DFT results

At the Boltzmann equation in r²SCAN level, Ca3MgTe4 (space group R-3m) (temperature: 500) shows a r2SCAN BTE lattice thermal conductivity at 500 K, averaged over x, y and z of 1.89 W/(m·K), a minimum principal component of κ_ph(500 K) from the BTE at the r²SCAN level of 1.77 W/(m·K), a lattice thermal conductivity anisotropy ratio κ_max/κ_min at 500 K (BTE, r2SCAN) of 1.21, a mean phonon Γ/ω at 500 K (r2SCAN BTE) of 6.89 % and a coherence fraction κ_C/(κ_P + κ_C) at 500 K from r2SCAN BTE calculations of 13.44 %.